Computed values

According to PBEsol, Reuss's bound at 300 K, pyrite-type OsTe2 has a Reuss bulk modulus at 300 K by PBEsol of 142.7 GPa.